Computed values

Within HSE06 hybrid DFT, Fe on As's site in alpha-As2Te3 in C2/m (on the 4i site with 6 Te neighbours at a mean 2.88 Å) (remark: this charge state isn't settled) is found to have a distance between Fe and its nearest neighbor Te in the 0 charge state of 2.61 Å, a Δr(Fe) from the lattice site, q = 0 of 0.14 Å, a distance between Fe and its nearest neighbor Te in the -1 charge state of 2.75 Å and a Δr(Fe) from the lattice site, q = -1 of 0.11 Å.